[r2SCAN+SOC] RhSn (space group P63/mmc): near-Fermi-level density of states (DOS, window half-width ≈ 0.2 eV) = 0.366 states/eV per atom, avg. Fermi velocity vF = 8.078 10⁵ m/s
[HISS] PtPdZn4 (space group C2/m): near-Fermi-level density of states (DOS, window half-width ≈ 0.2 eV) = 0.216 states/eV per atom
[HSEsol] (110)-oriented Fe6PtPdNi2 surface (space group P4mm), film 5.6 angstroms in thickness: near-Fermi-level density of states (DOS, window half-width ≈ 0.2 eV) = 0.341 states/eV per atom, maximum atom-resolved spin moment = 3.533 Bohr magnetons
[r2SCAN+SOC] (11-20)-oriented PtAu3 surface (space group R-3m), film 8.5 angstroms in thickness (remark: doubtful): near-Fermi-level density of states (DOS, window half-width ≈ 0.2 eV) = 0.469 states/eV per atom
[vdW-DF-C09] VZnGa2, (100)-oriented film, thickness ~9 Å, Ti replacing the outermost V atoms: near-Fermi-level density of states (DOS, window half-width ≈ 0.2 eV) = 0.793 states/eV per atom, spin polarisation near the Fermi level = -4.09 %
[DFT (r2SCAN)] Au3Sn2Sb, (110) film, about 13 Å thick (on the ordered crystal's own axes), with Ge for the outermost Sn (remark: doubtful): near-Fermi-level density of states (DOS, window half-width ≈ 0.2 eV) = 0.402 states/eV per atom
[DFT (r2SCAN)] C40 TaGe2 (space group P6422), (0001) surface, 9.0 Å film: near-Fermi-level density of states (DOS, window half-width ≈ 0.2 eV) = 0.504 states/eV per atom
[TM] MgZrPdAg (space group F-43m), (110) surface, 18.6 Å film: near-Fermi-level density of states (DOS, window half-width ≈ 0.2 eV) = 0.691 states/eV per atom
[HISS] (100)-oriented Y2ScGe2 surface (space group P4/mbm), film 7.3 angstroms in thickness: near-Fermi-level density of states (DOS, window half-width ≈ 0.2 eV) = 1.043 states/eV per atom
[DFT (PBEsol)] Ti2PdSi2 (space group P4/mbm): near-Fermi-level density of states (DOS, window half-width ≈ 0.2 eV) = 0.527 states/eV per atom, G_VRH = 103.5 GPa, VRH Young's modulus = 258.0 GPa, elastic constant C11 = 307.2 GPa, elastic constant C12 = 111.3 GPa, elastic constant C13 = 118.3 GPa
[HSEsol] Au2Ag3, (100)-oriented film, thickness ~10 Å, Zn replacing the outermost Ag atoms: near-Fermi-level density of states (DOS, window half-width ≈ 0.2 eV) = 0.297 states/eV per atom
[r2SCAN+SOC] rubidium copper trifluoride (space group I4/mcm): near-Fermi-level density of states (DOS, window half-width ≈ 0.2 eV) = 0.260 states/eV per atom
[HISS] VCuAl, (001) film, about 8 Å thick, with Ag for the outermost Cu: near-Fermi-level density of states (DOS, window half-width ≈ 0.2 eV) = 0.458 states/eV per atom
[DFT (r2SCAN)] (101)-oriented Ba2La4As3N2 surface (space group I4/mmm), film 14.3 angstroms in thickness: near-Fermi-level density of states (DOS, window half-width ≈ 0.2 eV) = 0.326 states/eV per atom
[DFT (PBEsol)] (010)-oriented NiAgIn2 surface (space group Imm2), film 6.5 angstroms in thickness (remark: doubtful: the cell's symmetry or starting geometry may have kept it from a lower structure): near-Fermi-level density of states (DOS, window half-width ≈ 0.2 eV) = 0.465 states/eV per atom
[DFT (PBEsol)] (010)-oriented Ti2TaRu3 surface (space group Cmmm), film 13.0 angstroms in thickness: near-Fermi-level density of states (DOS, window half-width ≈ 0.2 eV) = 0.629 states/eV per atom